- rock-salt CsBr: GGA-PBEsol total (electronic + ionic) dielectric constant 5.8 [lab value: CsBr (Pm-3m): static permittivity 6.67]
- Pb2NbTiO6 (P4/mmm, No. 123), +3% uniaxial strain along [110], other dimensions held: GGA-PBE density of states within about 0.2 eV of the Fermi energy 0.267 states/eV per atom, highest spin magnetic moment among all atomic sites 0.016 μB, total energy per atom referenced to zero strain 8.621 meV per atom, uniaxial tensile stress (negative in compression) 7.255 GPa
- wüstite (FeO), -1% biaxial strain in the (001) plane: SevenNet-0 (machine-learned potential) total energy per atom referenced to zero strain -0.537 meV per atom, mean in-plane stress (negative in compression) 0.376 GPa
- In2GaP3 (Cmc2_1, No. 36): GGA-PBE m_h* (harmonic average over directions) 0.168 mₑ
- B6As5N (P31m): GGA-PBE m_h* (harmonic average over directions) 0.344 mₑ
- MoFeP (Pnma), +0.5% uniaxial strain along [001]: PET-OMAD-S (machine-learned potential) volume 11.8 Å3/atom
- HfTi4V2N7 (R3m, No. 160): MACE-MPA-0 (machine-learned potential) ΔE_f -1.55 eV atom⁻¹
- GdAgGe2O6 (C2/c, No. 15): PBE+U highest spin magnetic moment among all atomic sites 6.840 μB
- ordered TiCl1.5I1.5 (Amm2, No. 38), -0.5% uniaxial strain along [100]: optB88-vdW highest spin magnetic moment among all atomic sites 0.000 μB
- Ni2LiAg3H4 (Amm2, No. 38): GGA-PBE (remark: doubtful: it includes the strain energy of another functional's geometry) ΔE_f 0.11 eV atom⁻¹
- BiNbO4 (Cmmm, No. 65): PET-OMat-S (machine-learned potential) modulus of rigidity (Hill average) 60.62 GPa, polycrystalline Young's modulus (Hill) 160.1 GPa
- Cs2AgSbCl6 double perovskite (Fm-3m), +3% biaxial strain in the (001) plane, other dimensions held: GGA-PBE total energy per atom referenced to zero strain 8.990 meV per atom, mean in-plane stress (negative in compression) 1.340 GPa